LAK on r²SCAN geometries predicts that a Zn atom (bonded to 4 O; 2.83 Å from the defect) at an O vacancy holding one H (charge +1; as H on metal; the missing O was bonded to 2 In and 2 Zn; nearest metals In at 1.9 Å, In at 2.4 Å, Zn at 2.8 Å, Zn at 2.8 Å and Zn at 3.0 Å) in amorphous InGaZnO4 (cooled at 270 K/ps) (remark: such values missed their lab check; a learned potential made the glass; the sign means little, as η is near 1) has a quadrupole coupling C_Q of ⁶⁷Zn of 8.7 MHz.

LAK on r²SCAN geometries predicts that a Zn atom (bonded to 4 O; 2.72 Å from the defect) at an O vacancy holding one H (charge -1; as H on metal; the missing O was bonded to 3 In; nearest metals In at 1.4 Å, In at 2.1 Å, In at 2.3 Å, Zn at 2.9 Å and Zn at 3.3 Å) in amorphous In-Ga-Zn oxide (In:Ga:Zn = 4:2:3) (remark: such values missed their lab check; a learned potential made the glass; it may ionize in a larger cell; metals trap two of the electrons, and in HSE06 such forms are almost never as stable as charge +1) has a quadrupole coupling C_Q of ⁶⁷Zn of -18.3 MHz.

HSE06 on r²SCAN geometries gives a Zn atom (bonded to 3 O; 2.76 Å from the defect) at an O vacancy holding two H (charge +2; as one H on metal and a hydroxyl; the missing O was bonded to 1 In and 3 Zn; nearest metals Zn at 1.8 Å, In at 2.0 Å, Zn at 2.4 Å, Zn at 2.4 Å and In at 3.6 Å) in amorphous phase of In-Ga-Zn-O with 5:1:6 cation stoichiometry (remark: such values missed their lab check; a learned potential made the glass; includes a lasting rearrangement of the glass) a quadrupole coupling C_Q of ⁶⁷Zn of 53.9 MHz.

r²SCAN predicts that a Zn atom (bonded to 4 O at 1.89 to 2.44 Å) in amorphous In-Ga-Zn oxide (In:Ga:Zn = 1:1:2) (defect-free, quenched sample 5) (remark: such values missed their lab check; a learned potential made the glass) has a quadrupole coupling C_Q of ⁶⁷Zn of 42.9 MHz and a field-gradient asymmetry η of 0.35.

r²SCAN gives a Zn atom (bonded to 4 O; 2.50 Å from the defect) at interstitial H (charge +1; as a hydroxyl; nearest metals Zn at 2.5 Å, Zn at 2.5 Å, Zn at 2.6 Å, Zn at 2.7 Å and Zn at 2.8 Å) in amorphous oxide of In and Zn in the atomic ratio 1:5 (remark: such values missed their lab check; a learned potential made the glass; includes a lasting rearrangement of the glass) a quadrupole coupling C_Q of ⁶⁷Zn of 14.1 MHz and a field-gradient asymmetry η of 0.37.

r²SCAN gives a Zn atom (bonded to 4 O; to 5 O without the defect; 3.02 Å from the defect) at an O vacancy holding two H (charge +2; as one H on metal and a hydroxyl; the missing O was bonded to 1 In and 3 Zn; nearest metals Zn at 1.9 Å, Zn at 1.9 Å, In at 2.4 Å, Zn at 2.5 Å and Zn at 3.0 Å) in amorphous oxide of In and Zn in the atomic ratio 1:3 (remark: such values missed their lab check; a learned potential made the glass) a quadrupole coupling C_Q of ⁶⁷Zn of 17.4 MHz and a field-gradient asymmetry η of 0.27.

HSE06 on r²SCAN geometries gives a Zn atom (bonded to 4 O; 3.08 Å from the defect) at an O vacancy (charge +2; the missing O was bonded to 1 In and 2 Ga; nearest metals In at 2.0 Å, Ga at 2.6 Å, Ga at 2.7 Å, Zn at 3.1 Å and Zn at 3.3 Å) in amorphous phase of In-Ga-Zn-O with 2:1:1 cation stoichiometry (remark: such values missed their lab check; a learned potential made the glass) a quadrupole coupling C_Q of ⁶⁷Zn of 23.1 MHz.

HSE06 on r²SCAN geometries predicts that a Zn atom (bonded to 4 O; 3.52 Å from the defect) at an O vacancy holding two H (charge 0; as two H on metals; the missing O was bonded to 2 In and 1 Ga; nearest metals In at 1.8 Å, Ga at 1.8 Å, In at 2.3 Å, Ga at 3.1 Å and Ga at 3.2 Å) in amorphous In-Ga-Zn oxide (In:Ga:Zn = 1:3:2) (remark: such values missed their lab check; a learned potential made the glass) has a quadrupole coupling C_Q of ⁶⁷Zn of 16.0 MHz.

HSE06 on r²SCAN geometries predicts that a Zn atom (bonded to 4 O; 3.01 Å from the defect) at interstitial H (charge +1; as a hydroxyl; nearest metals Zn at 2.3 Å, Zn at 2.4 Å, Zn at 2.5 Å, Zn at 2.7 Å and Zn at 3.0 Å) in amorphous Ga-Zn oxide (Ga:Zn = 1:5) (remark: such values missed their lab check; a learned potential made the glass) has a quadrupole coupling C_Q of ⁶⁷Zn of 23.4 MHz.

HSE06 on r²SCAN geometries predicts that a Zn atom (bonded to 4 O; 3.55 Å from the defect) at an O vacancy holding two H (charge 0; as two H on metals; the missing O was bonded to 2 Ga and 1 Zn; nearest metals Ga at 1.8 Å, Zn at 1.9 Å, Ga at 2.2 Å, Zn at 3.2 Å and Ga at 3.2 Å) in amorphous Ga-Zn oxide (Ga:Zn = 1:1) (remark: such values missed their lab check; a learned potential made the glass) has a quadrupole coupling C_Q of ⁶⁷Zn of 17.3 MHz.

r²SCAN gives a Zn atom (neighbours O at 2.02, 2.04, 2.08, 2.13, 2.35 and 2.36 Å; nearest metal Zn at 2.71 Å; 2.47 Å from the defect) at interstitial H (charge +1; as a hydroxyl; nearest metals Zn at 2.4 Å, Zn at 2.4 Å, Zn at 2.5 Å, Zn at 2.7 Å and Zn at 2.8 Å) in amorphous phase of In-Ga-Zn-O with 1:1:4 cation stoichiometry (remark: such values missed their lab check; a learned potential made the glass) a quadrupole coupling C_Q of ⁶⁷Zn of -16.7 MHz and a field-gradient asymmetry η of 0.23.

r²SCAN gives a Zn atom (bonded to 4 O; 3.80 Å from the defect) at interstitial H (charge -1; as H on metal; nearest metals Ga at 1.6 Å, Zn at 2.0 Å, Zn at 2.1 Å, Zn at 3.2 Å and Zn at 3.3 Å) in amorphous In-Ga-Zn oxide (In:Ga:Zn = 1:3:6) (remark: such values missed their lab check; a learned potential made the glass; usually not the lowest form at this charge) a quadrupole coupling C_Q of ⁶⁷Zn of 16.5 MHz and a field-gradient asymmetry η of 0.40.